Simulation summary

Calculations on boron substituting for carbon (B_C) in Si2CN4 in #41 with r2SCAN yield a distance from the B atom to its nearest neighbour, N (charge 0) of 1.30 Å, a displacement of the B atom from the lattice site (charge 0) of 0.10 Å, a distance from the B atom to its nearest neighbour, N (charge -1) of 1.30 Å and a displacement of the B atom from the lattice site (charge -1) of 0.11 Å.
With HSE06, we obtain for boron substituting for nitrogen (B_N) in alpha-Si3N4 (site 2a, first coordination shell 3 × Si, average site–Si distance 1.73 Å) a distance from the B atom to its nearest neighbour, N (charge +1) of 1.64 Å, a displacement of the B atom from the lattice site (charge +1) of 0.73 Å, a distance from the B atom to its nearest neighbour, N (charge 0) of 1.72 Å, a displacement of the B atom from the lattice site (charge 0) of 0.63 Å, a distance from the B atom to its nearest neighbour, Si (charge -1) of 1.84 Å and a displacement of the B atom from the lattice site (charge -1) of 0.04 Å.
Calculations on a boron interstitial (B_i) in ordered In0.125Al0.875N in #8 (alloy with an ordered atomic arrangement) with HSE06 yield a distance from the B atom to its nearest neighbour, N (charge +3) of 1.47 Å, a distance from the B atom to its nearest neighbour, N (charge +2) of 1.55 Å, a distance from the B atom to its nearest neighbour, N (charge +1) of 1.61 Å, a distance from the B atom to its nearest neighbour, N (charge 0) of 1.34 Å and a distance from the B atom to its nearest neighbour, N (charge -1) of 1.41 Å.